DFT results

compound & system & method & remark & spacing between the facing atomic planes of layers 1 and 2 (from the bottom) [Å] & spacing between the facing atomic planes of layers 2 and 3 (from the bottom) [Å] & spacing between the facing atomic planes of layers 3 and 4 (from the bottom) [Å] \\
\hline
4-layer GaSe with AbbA BccB CaaC AccA stacking & registry given bottom first, anions in caps & DFT (LDA) & not checked against measurements & 3.097 & 3.096 & 3.144 \\